Computed values

| Formula | Space group | System | Method | Remark | Maximum zone-center phonon frequency (no LO-TO splitting) [1/cm] |
|---|---|---|---|---|---|
| SrCd$_2$O$_3$ | Cmmm, orthorhombic | with the lattice vectors of SrCu$_2$O$_3$ | r²SCAN | without LO-TO splitting | 839 |
| LaIrGe | P$\bar{6}$m2, hexagonal | - | HSE06 | without LO-TO splitting | 227 |
| CaH4S2Br2 | C2/m | - | AM05 | without LO-TO splitting | 2486 |
| orthorhombic caesium lead bromide | - | [100] axis strained uniaxially by -2.4% | r²SCAN | without LO-TO splitting | 148 |